Calculated properties

DFT (r2SCAN) run on HgV2P4O14 in P-1 finished: longest V–X distance (X = first-shell neighbor) = 2.089 Å
PBE+D3(BJ) run on Hf3S8V in P2/m, -1% [010] uniaxial strain finished: longest V–X distance (X = first-shell neighbor) = 2.426 Å, mean transverse normal strain = 0.185 %
DFT (PBE) run on Sb4GaVO10 in Cm, -0.8% biaxial strain in the (001) plane finished: longest V–X distance (X = first-shell neighbor) = 1.730 Å, lattice strain perpendicular to the (001) planes = 0.190 %
DFT (PBE) run on ordered Ta0.5Nb0.5VO5 in Pm, +1% (100) biaxial strain finished: longest V–X distance (X = first-shell neighbor) = 1.987 Å, lattice strain perpendicular to the (100) planes = -0.270 %
PBE+D3(BJ) run on W2MoVS8 in Pmm2, -2% biaxial strain in the (010) plane finished: longest V–X distance (X = first-shell neighbor) = 2.352 Å, lattice strain perpendicular to the (010) planes = 0.694 %
DFT (r2SCAN) run on C3Ta2V in Immm finished: longest V–X distance (X = first-shell neighbor) = 2.194 Å
DFT (r2SCAN) run on VNb2TaO8 in Cmm2, -0.5% biaxial strain in the (001) plane finished: longest V–X distance (X = first-shell neighbor) = 2.094 Å, lattice strain perpendicular to the (001) planes = 0.458 %
DFT (PBEsol) run on NbO4V in Cmmm, +1% (001) biaxial strain finished: longest V–X distance (X = first-shell neighbor) = 1.989 Å, lattice strain perpendicular to the (001) planes = -0.896 %
DFT (PBEsol) run on Ca2N3V in C2/c, +1.5% (001) biaxial strain finished: longest V–X distance (X = first-shell neighbor) = 1.863 Å, lattice strain perpendicular to the (001) planes = -0.878 %
DFT (r2SCAN) run on O10Ta3V in Pm, -2% [100] uniaxial strain finished: longest V–X distance (X = first-shell neighbor) = 1.735 Å, mean transverse normal strain = 0.379 %
PBE+D3(BJ) run on CrS4V in P2/m, -1.5% (001) biaxial strain finished: longest V–X distance (X = first-shell neighbor) = 2.324 Å, lattice strain perpendicular to the (001) planes = 1.337 %
DFT (PBE) run on Ti2VMoN4 in Cm, +3.6% biaxial strain in the (010) plane finished: longest V–X distance (X = first-shell neighbor) = 2.371 Å, lattice strain perpendicular to the (010) planes = -2.112 %
DFT (PBE) run on Hf2VC3 in C2/m, -2% uniaxial strain along [010] finished: longest V–X distance (X = first-shell neighbor) = 2.238 Å, mean transverse normal strain = 0.422 %
DFT (PBE) run on Co2Si2TiV in Pmn21, +1.5% (001) biaxial strain finished: longest V–X distance (X = first-shell neighbor) = 2.897 Å, lattice strain perpendicular to the (001) planes = -1.121 %
DFT (PBE) run on NbO8TiV2 in C2/m, -0.5% (010) biaxial strain finished: longest V–X distance (X = first-shell neighbor) = 1.996 Å, lattice strain perpendicular to the (010) planes = 0.328 %
DFT (PBEsol) run on Si4TiV2W in Pmm2, -1.5% (100) biaxial strain finished: longest V–X distance (X = first-shell neighbor) = 3.081 Å, lattice strain perpendicular to the (100) planes = 1.943 %
DFT (PBEsol) run on ScTaVZr in Pmm2, +2.25% (001) biaxial strain finished: longest V–X distance (X = first-shell neighbor) = 3.435 Å, lattice strain perpendicular to the (001) planes = -2.234 %
PBE+D3(BJ) run on S8VW3 in Pmm2, +0.8% [100] uniaxial strain finished: longest V–X distance (X = first-shell neighbor) = 2.361 Å, mean transverse normal strain = -0.134 %
PBE+D3(BJ) run on Mo3S8V in Pmm2, +1% (010) biaxial strain finished: longest V–X distance (X = first-shell neighbor) = 2.360 Å, lattice strain perpendicular to the (010) planes = -0.324 %
DFT (PBEsol) run on AgK2Se4V in Fddd, -2% (001) biaxial strain finished: longest V–X distance (X = first-shell neighbor) = 2.303 Å, lattice strain perpendicular to the (001) planes = 1.449 %
DFT (PBE) run on NbTaV in Imma finished: longest V–X distance (X = first-shell neighbor) = 2.613 Å
DFT (PBE) run on WVSi2 in Pmm2, +3.6% biaxial strain in the (010) plane finished: longest V–X distance (X = first-shell neighbor) = 2.498 Å, lattice strain perpendicular to the (010) planes = -3.798 %
DFT (LDA) run on Si2TaV in Pmmm finished: longest V–X distance (X = first-shell neighbor) = 2.891 Å
DFT (PBEsol) run on MoPt2-type Ni2V, +4.5% [100] uniaxial strain finished: longest V–X distance (X = first-shell neighbor) = 2.610 Å, mean transverse normal strain = -1.594 %
DFT (PBEsol) run on Nb2Si4TiV in Pmm2 finished: longest V–X distance (X = first-shell neighbor) = 2.848 Å
PBE+D3(BJ) run on Br8SbV in P2, -1.5% (010) biaxial strain finished: longest V–X distance (X = first-shell neighbor) = 2.609 Å, lattice strain perpendicular to the (010) planes = 1.229 %
DFT (r2SCAN) run on Hf2PtSi4V in Pm, +2% [100] uniaxial strain finished: longest V–X distance (X = first-shell neighbor) = 3.148 Å, mean transverse normal strain = -0.747 %
DFT (LDA) run on CoV2S2Se2 in Cm, +1% biaxial strain in the (001) plane finished: longest V–X distance (X = first-shell neighbor) = 2.802 Å, lattice strain perpendicular to the (001) planes = -0.588 %
DFT (PBEsol) run on O8Ti2VW in C222, +2.4% [010] uniaxial strain finished: longest V–X distance (X = first-shell neighbor) = 1.999 Å, mean transverse normal strain = -0.515 %
DFT (PBE) run on O4VW in Pmn21, +3% (010) biaxial strain finished: longest V–X distance (X = first-shell neighbor) = 2.086 Å, lattice strain perpendicular to the (010) planes = -3.158 %
DFT (r2SCAN) run on HfTiV2O8 in Cmm2, -2% biaxial strain in the (010) plane finished: longest V–X distance (X = first-shell neighbor) = 2.013 Å, lattice strain perpendicular to the (010) planes = 0.905 %
DFT (PBEsol) run on AgO5SeV in Pbcm, -0.75% (100) biaxial strain finished: longest V–X distance (X = first-shell neighbor) = 1.983 Å, lattice strain perpendicular to the (100) planes = 1.397 %